DFT results

CH3CH2I* dissociation to CH2CH2I* + H* on Cl/Ir(111) with 7.8 Cl atoms/nm², simulation cell of 1.03 nm² in the surface plane
functional: harmonic transition-state theory on RPBE//rev-vdW-DF2
remark: the barrier may be too high, as the path starts above the reactants' lowest state; the layer rearranges into a higher form than its reference, and a lower one may exist; the search may have missed a lower arrangement of the layer
log10 of the reverse reaction rate per site in s⁻¹ at unit coverages and 300 °C: 12.3
log10 of the probability of reaction per impinging gas molecule at 300 °C, provided the layer does not block it: -22.7

SiH3CH3* dissociating to SiH2CH3* + H* on Ni/Si-terminated NiSi(111) at 1.3 iPr-amd/nm², 1.54 nm² cell, iPr-amd: N,N'-diisopropylacetamidinate
functional: harmonic transition-state theory on RPBE//rev-vdW-DF2
remark: only an estimate, as no saddle converged
log10 of the reverse reaction rate per site in s⁻¹ at unit coverages and 300 °C: 0.6
log10 of the probability of reaction per impinging gas molecule at 300 °C, provided the layer does not block it: -13.0

reaction Me-amd* → CH3NC(CH3)NCH2* + H* on Ru(10-15) precovered with 17.7 Si per nm², 1.35 nm² cell, Me-amd: N,N'-dimethylacetamidinate
functional: harmonic transition-state theory on r2SCAN+rVV10//rev-vdW-DF2
remark: the same calculation in rev-vdW-DF2 missed its lab check on clean surfaces' barriers; an adsorbed state may be short-lived; the surface itself rearranges; the layer rearranges into a lower form than its reference; the layer is metastable; a lower path, on which other bonds change too, may exist
log10 of the reverse reaction rate per site in s⁻¹ at unit coverages and 300 °C: -4.5

the reaction Si2H6* → SiH3SiH2* + H* on Mo(110) precovered with 2.3 acac per nm², 1.75 nm² cell, acac: acetylacetonate
functional: harmonic transition-state theory on optB88-vdW//rev-vdW-DF2
remark: the same calculation in rev-vdW-DF2 missed its lab check on clean surfaces' barriers; an adsorbed state may be short-lived; the layer has a lower arrangement that the search missed; further bonds break past the saddle
log10 of the reverse reaction rate per site in s⁻¹ at unit coverages and 300 °C: 3.5